DFT results

Calculations on the complex formed by an interstitial H atom and a Ge-site vacancy in quartz-type GeO2 (charge 0, C1 symmetry, atom: the defect's H, with 1 O as neighbours) with r2SCAN yield a single-atom (Einstein) wavenumber (stiffest axis, with all other atoms held) of 3554 cm-1, a single-atom (Einstein) wavenumber (middle axis, with all other atoms held) of 860 cm-1 and a single-atom (Einstein) wavenumber (softest axis, with all other atoms held) of 514 cm-1.